DFT results

Sr₂MnFeO₆ (P4/mmm), v_O (q = 0) center, under oxygen-rich conditions by r2SCAN+U → defect formation enthalpy ΔHf 0.5 eV
Sr₅La₇Cu₁₂O₃₆ (C2), v_O (q = 0) center, under oxygen-rich conditions by DFT (r2SCAN) → defect formation enthalpy ΔHf 0.1 eV
LiSiBO4 (C2221), neutral Si vacancy, Si-rich by DFT (r2SCAN) → defect formation enthalpy ΔHf 13.0 eV
perovskite KTaO₃, v_O (q = 0) center, under oxygen-rich conditions by DFT (r2SCAN) → defect formation enthalpy ΔHf 6.1 eV
Si₄BAsO₁₂ (P1), v_O (q = 0) center, under oxygen-rich conditions by DFT (r2SCAN) → defect formation enthalpy ΔHf 1.4 eV
Li2SiO3 (Cmc21), neutral Si vacancy, Si-rich by DFT (r2SCAN) → defect formation enthalpy ΔHf 12.2 eV
Ba₂AlNbO₆ (Fm-3m), v_O (q = 0) center, under oxygen-rich conditions by DFT (r2SCAN) → defect formation enthalpy ΔHf 6.8 eV
MnSb2O6 (P-31m), neutral O vacancy, O-rich by r2SCAN+U → defect formation enthalpy ΔHf 3.8 eV
NiThN₂ (P-42₁m), v_N (q = 0) center, under nitrogen-rich conditions by DFT (r2SCAN) → defect formation enthalpy ΔHf 1.0 eV
ZrSnS₄ (P-3m1), v_S (q = 0) center, under sulfur-rich conditions by r2SCAN+rVV10 → defect formation enthalpy ΔHf 2.2 eV
PtZrS4 (P-3m1), neutral S vacancy, S-rich by r2SCAN+rVV10 → defect formation enthalpy ΔHf 2.3 eV
sulvanite-type Cu3TaS4 (P-43m), neutral S vacancy, S-rich by r2SCAN+rVV10 → defect formation enthalpy ΔHf 4.2 eV